Simulation summary

formula & space group & theory & rigidity modulus [GPa] & elastic modulus [GPa] & Poisson ratio (ν) & calculated density [g/cm^3] & bulk modulus −V(∂P/∂V) [GPa] & A^U \\
\hline
Nb$_{4}$GaAlC$_{2}$ & #187 & r2SCAN & 117 & 291 & 0.24 & 7.05 & 187 & 0.20 \\